Calculated properties

rubidium silver sulfide (RbAgS) (P-6m2) was studied in MS2, where its mean electron mass equals 0.12 electron masses. scandium aluminum gallium nitride (Sc3Al2GaN6) (P3m1) was studied in OFR2, where its mean electron mass equals 0.28 electron masses. CaMgTl2Br3Cl3 (P1) was studied in LDA, where its mean electron mass equals 0.46 electron masses. Within HLE17, BeGeNa2S4 (I-4) is found to have a mean electron mass of 3.22 electron masses. Within AM05, lanthanum palladium arsenide (LaPdAs) (F-43m) is found to have a mean electron mass of 0.40 electron masses. Within mBJ, barium calcium telluride (Ba2CaTe3) (P-3m1) is found to have a mean electron mass of 0.44 electron masses. cesium thallium indium chloride (CsTlIn2Cl4) (P2/m) was studied in LMBJ (remark: doubtful), where its mean electron mass equals 0.54 electron masses. PbB2ZrS5O (P1) was studied in r2SCAN, where its mean electron mass equals 0.56 electron masses. cesium lithium aluminum chloride (Cs2LiAlCl6) (Fm-3m) was studied in TASK, where its mean electron mass equals 0.66 electron masses. GeHfO8Si2 (Cmm2) was studied in LDA, where its mean electron mass equals 0.48 electron masses. CCsFO3Sr (P-6m2) was studied in GAM, where its mean electron mass equals 0.53 electron masses. Al7AsInN5P2 (Pm) was studied in HSEsol, where its mean electron mass equals 0.30 electron masses.